Calculated properties

Within r²SCAN on r²SCAN+rVV10 geometries, intact adsorbed Sn(NMe2)4 on p(2×2)-O/Ir(111) (0.25 ML, fcc hollow) (θ = 0.98 nm⁻²) (remark: partly dissociated, with a bond stretched by over 18%) is found to have a work function with the adsorbate of 4.38 eV.
Within r²SCAN on r²SCAN+rVV10 geometries, intact adsorbed H2S on clean NiSi(010) (Pnma setting, b the shortest axis) (θ = 0.89 nm⁻²) (remark: the thin slab distorts; the surface is metastable, as it has a lower form; at best metastable, as a reacted form is lower; a bond of the surface opens) is found to have a work function with the adsorbate of 4.10 eV.
Reacted SiH3(NiPr2) (split into C6H15NSi (on Co) and 2 × H (on Co)) on clean Co(0001) (θ = 1.19 nm⁻²) was studied in r²SCAN on r²SCAN+rVV10 geometries (remark: other products may be lower), where its work function with the adsorbate equals 3.70 eV.
Within r²SCAN on r²SCAN+rVV10 geometries, the adsorbed product of the step Ta(NMe2)5 → Ta(NMe2)4* + NMe2* on clean Ru(0001) (θ = 0.99 nm⁻²) (remark: the product may have lower forms) is found to have a work function with the adsorbate of 2.84 eV.
Within r²SCAN on r²SCAN+rVV10 geometries, reacted Si2Cl6 (split into Cl5Si2 (on Cu) and Cl (on Cu)) on clean Cu(111) (θ = 1.14 nm⁻²) (remark: other products may be lower) is found to have a work function with the adsorbate of 5.06 eV.
Intact adsorbed EtSH on clean W(110) (θ = 0.88 nm⁻²) was studied in r²SCAN on r²SCAN+rVV10 geometries (remark: at best metastable, as a reacted form is lower), where its work function with the adsorbate equals 3.92 eV.
Within r²SCAN on r²SCAN+rVV10 geometries, reacted Cl2 (split into 2 × Cl (on Rh)) on bare Rh(111) (coverage 1.01 per nm²) (remark: other products may be lower) is found to have a work function with the adsorbate of 5.13 eV.
Reacted HfCp2Cl2 (split into C10H9ClHf (on Mo), H (on Mo) and Cl (on Mo)) on clean Mo(110) (θ = 0.89 nm⁻²) was studied in r²SCAN on r²SCAN+rVV10 geometries (remark: other products may be lower), where its work function with the adsorbate equals 3.17 eV.
Intact adsorbed SiF2 on clean Si-Co-Si trilayer-terminated CoSi₂(111) (θ = 0.91 nm⁻²) was studied in r²SCAN on r²SCAN+rVV10 geometries, where its work function with the adsorbate equals 5.47 eV.
The adsorbed product of the step RuCp2 → Ru(C5H5)* + C5H5* on bare TiN(100) (coverage 0.86 per nm²) was studied in r²SCAN on r²SCAN+rVV10 geometries (remark: the product may have lower forms), where its work function with the adsorbate equals 3.51 eV.
Reacted CF3 (split into CF2 (on Ni) and F (on Al)) on bare NiAl(110) surface (θ = 1.08 nm⁻²) was studied in r²SCAN on r²SCAN+rVV10 geometries (remark: other products may be lower), where its work function with the adsorbate equals 5.11 eV.
Reacted SiH(NMe2)3 (split into C6H18N3Si (on Ru) and H (on Ru)) on bare RuAl(110) surface (θ = 1.00 nm⁻²) was studied in r²SCAN on r²SCAN+rVV10 geometries (remark: other products may be lower), where its work function with the adsorbate equals 3.69 eV.
Within r²SCAN on r²SCAN+rVV10 geometries, intact adsorbed H2S on clean C54-TiSi₂(001) slab (θ = 0.64 nm⁻²) (remark: the thin slab distorts; the surface is metastable, as it has a lower form; at best metastable, as a reacted form is lower) is found to have a work function with the adsorbate of 3.49 eV.